{"formula": "NiGa₄", "sg": "Im-3m", "xc": "r2SCAN meta-GGA", "DOS(EF) [per eV per atom]": 0.45}
{"formula": "Cu9Ag", "sg": "Pmmm", "xc": "r2SCAN meta-GGA", "DOS(EF) [per eV per atom]": 0.28}
{"formula": "La₂RhZn", "sg": "P2/m", "xc": "r2SCAN meta-GGA", "DOS(EF) [per eV per atom]": 0.65}
{"formula": "FrZnCmS3", "sg": "Cmcm", "xc": "r2SCAN+rVV10", "conduction-band density-of-states effective mass [m₀]": 1.9, "effective DOS Nc (T = 300 K) [per cm³]": 6.6e+19, "energy difference from the first conduction band to the next with the same spin [eV]": 0.03, "effective mass of holes [m₀]": 2.2, "valence-band density-of-states effective mass [m₀]": 5.8, "Nv at 300 K [per cm³]": 3.5e+20}
{"formula": "C16H16Np", "sg": "P21/c", "xc": "r2SCAN+rVV10", "mean Bader atomic volume of neptunium [Å3]": 18.8, "mean Bader atomic volume of carbon [Å3]": 11.2, "mean Bader atomic volume of hydrogen [Å3]": 6.5}
{"formula": "Ca₂ZnSb₂", "sg": "Cmc2₁", "xc": "r2SCAN+rVV10", "ΔE_hull [meV/atom]": 0.0, "atomization energy per atom [eV/atom]": 3.30, "mass per unit volume [g/cm3]": 4.66, "formation energy E_f calculated with spin–orbit coupling (SOC) [eV/atom]": -0.956}
{"formula": "Pd4PtCu7", "sg": "P-3m1", "xc": "r2SCAN meta-GGA", "remark": "metallic, and in good metals electrons carry most of the heat", "Pugh's ratio B/G": 2.73, "longitudinal wave speed cL [km/s]": 4.87, "transverse speed of sound [km/s]": 2.42, "vm [km/s]": 2.71, "ΘD [K]": 342, "minimum lattice thermal conductivity κ_min [W/(m·K)]": 0.97}
{"formula": "Cs₂SrCaCl₆", "sg": "Fm-3m", "xc": "r2SCAN+rVV10", "conduction-band density-of-states effective mass [m₀]": 0.41, "effective DOS Nc (T = 300 K) [per cm³]": 6.5e+18, "energy separation between the two lowest conduction bands [eV]": 0.30, "effective mass of holes [m₀]": 2.6, "valence-band density-of-states effective mass [m₀]": 9.5, "Nv at 300 K [per cm³]": 7.4e+20}
{"formula": "Cs₂Li₂SiSe₄", "sg": "P-1", "xc": "r2SCAN+rVV10", "computed band gap [eV]": 2.80}
{"formula": "Au₁₄GaGe", "sg": "Amm2", "xc": "r2SCAN meta-GGA", "mean Bader atomic volume of gold [Å3]": 18.0, "mean Bader atomic volume of gallium [Å3]": 13.2, "mean Bader atomic volume of germanium [Å3]": 15.2}
{"formula": "Sr₃CaRe₂N₆", "sg": "P-3m1", "xc": "r2SCAN + SOC", "valence-band spin-splitting energy [meV]": 0.00, "VB spin-splitting coefficient α [eV Å]": 0.00, "spin splitting of the conduction band [meV]": 0.00, "coefficient α of the linear-in-k spin splitting in the conduction band [eV Å]": 0.00}
{"formula": "CuGaSe2", "sg": "P3m1", "xc": "r2SCAN meta-GGA", "Im ε_inter at ħω = 3 eV": 5.7, "Im ε_inter at ħω = 5 eV": 12}